Calculated properties

At the derived from HSE06, and from the study of doping limits (r2SCAN+rVV10, against HSE06's band edges) level, LaAsTe (Pnma) shows a span between the two doping limits of 1.59 eV.
At the derived from HSE06, and from the study of doping limits (r2SCAN, against HSE06's band edges) level, Li2Ag2Zn2GeSiO8 (P1) shows a span between the two doping limits of 1.00 eV.
According to derived from HSE06, and from the study of doping limits (r2SCAN, against HSE06's band edges), CuGe12Si16P3 (P1) has a span between the two doping limits of -0.88 eV.
According to derived from HSE06, and from the study of doping limits (r2SCAN, against HSE06's band edges), MgZnGa4Te8 (P-4) has a span between the two doping limits of 0.74 eV.
At the derived from HSE06, and from the study of doping limits (r2SCAN, against HSE06's band edges) level, Rb2Zn3Sn2S8 (Cccm) shows a span between the two doping limits of 0.51 eV.
According to derived from HSE06, and from the study of doping limits (r2SCAN, against HSE06's band edges), AgMg2InS4 (Pmn21) has a span between the two doping limits of 1.28 eV.
At the derived from HSE06, and from the study of doping limits (r2SCAN, against HSE06's band edges) level, Li2MgSiTe3Se (Pna21) shows a span between the two doping limits of 0.58 eV.
At the derived from HSE06, and from the study of doping limits (r2SCAN+rVV10, against HSE06's band edges) level, Zn2GeSe4 (I-4) shows a span between the two doping limits of 1.49 eV.
At the derived from HSE06, and from the study of doping limits (r2SCAN, against HSE06's band edges) level, LiBeAlSi3As6 (P21) shows a span between the two doping limits of 0.38 eV.
At the derived from HSE06, and from the study of doping limits (r2SCAN, against HSE06's band edges) level, LiMgInTe3 (Cc) shows a span between the two doping limits of 0.93 eV.
At the derived from HSE06, and from the study of doping limits (r2SCAN+rVV10, against HSE06's band edges) level, Sr3Si2As4 (C2/c) shows a span between the two doping limits of 2.42 eV.
According to derived from HSE06, and from the study of doping limits (r2SCAN, against HSE06's band edges), chalcopyrite LiGaTe2 has a span between the two doping limits of 1.49 eV.
According to derived from HSE06, and from the study of doping limits (r2SCAN, against HSE06's band edges), NaLiMgSiTe4 (Pc) has a span between the two doping limits of 0.48 eV.
According to derived from HSE06, and from the study of doping limits (r2SCAN+rVV10, against HSE06's band edges), Al3SbTe3 (P21) has a span between the two doping limits of 0.81 eV.
According to derived from HSE06, and from the study of doping limits (r2SCAN+rVV10, against HSE06's band edges), Na4P2Se6 (P-1) has a span between the two doping limits of 1.00 eV.
At the derived from HSE06, and from the study of doping limits (r2SCAN+rVV10, against HSE06's band edges) level, MgSb2S4 (Pnma) shows a span between the two doping limits of 1.09 eV.
At the derived from HSE06, and from the study of doping limits (r2SCAN, against HSE06's band edges) level, MgSc8(SH)6Se2S8 (C2) shows a span between the two doping limits of 0.54 eV.
According to derived from HSE06, and from the study of doping limits (r2SCAN+rVV10, against HSE06's band edges), NaMg2AlTe4 (Pc) has a span between the two doping limits of 1.01 eV.
At the derived from HSE06, and from the study of doping limits (r2SCAN+rVV10, against HSE06's band edges) level, K2SrCu2Ge2Se6 (C2) shows a span between the two doping limits of 0.59 eV.
According to derived from HSE06, and from the study of doping limits (r2SCAN, against HSE06's band edges), Mg3Ga3N5 (R3m) has a span between the two doping limits of -0.11 eV.
According to derived from HSE06, and from the study of doping limits (r2SCAN, against HSE06's band edges), Li4MgGe2TeSe6 (Cc) has a span between the two doping limits of 0.88 eV.
According to derived from HSE06, and from the study of doping limits (r2SCAN+rVV10, against HSE06's band edges), Li2MgSnSe4 (P2/m) has a span between the two doping limits of 0.17 eV.
At the derived from HSE06, and from the study of doping limits (r2SCAN+rVV10, against HSE06's band edges) level, ZnGaAlTeSe3 (P1) shows a span between the two doping limits of 0.95 eV.
At the derived from HSE06, and from the study of doping limits (r2SCAN+rVV10, against HSE06's band edges) level, InGa4Sb5 (R3m) shows a span between the two doping limits of 1.74 eV.
At the derived from HSE06, and from the study of doping limits (r2SCAN, against HSE06's band edges) level, MgZnO2 (Pmc21) shows a span between the two doping limits of 4.72 eV.
According to derived from HSE06, and from the study of doping limits (r2SCAN+rVV10, against HSE06's band edges), Li4GeTeSe3 (Pmn21) has a span between the two doping limits of 1.16 eV.
At the derived from HSE06, and from the study of doping limits (r2SCAN, against HSE06's band edges) level, Li2Mg5N4 (I-42m) shows a span between the two doping limits of 0.26 eV.
At the derived from HSE06, and from the study of doping limits (r2SCAN+rVV10, against HSE06's band edges) level, Li4TiSe4 (Pnma) shows a span between the two doping limits of 1.21 eV.
At the derived from HSE06, and from the study of doping limits (r2SCAN, against HSE06's band edges) level, NaGe2SiP3 (Pmc21) shows a span between the two doping limits of 1.30 eV.
According to derived from HSE06, and from the study of doping limits (r2SCAN+rVV10, against HSE06's band edges), LiTlMg2Zn4S8 (Pmn21) has a span between the two doping limits of 0.68 eV.
According to derived from HSE06, and from the study of doping limits (r2SCAN+rVV10, against HSE06's band edges), NaMgScGe2Se6 (P312) has a span between the two doping limits of 0.38 eV.
At the derived from HSE06, and from the study of doping limits (r2SCAN, against HSE06's band edges) level, 10H-SiC (P3m1) shows a span between the two doping limits of 5.11 eV.